Simulation summary

C8H8N4O2S (Cc) was studied in r2SCAN+rVV10, where its convex hull distance ΔE_hull equals 304 meV per atom, its energy of cohesion equals 4.81 eV per atom and its density equals 1.62 g/cm³.
Within r2SCAN meta-GGA, κ-Mo4Zr9P is found to have an unscreened Drude plasma energy of 1.84 eV, an unscreened plasma energy (minimum over polarisation directions) of 1.50 eV, an energy of the lowest plasmon mode of 18.14 eV, a solar absorptance α_s (opaque) of 39 %, a fraction of daylight transmitted by a 10-nm-thick film of 16 % and a hyperbolic spectral bandwidth Δ(ħω) of 0.00 eV.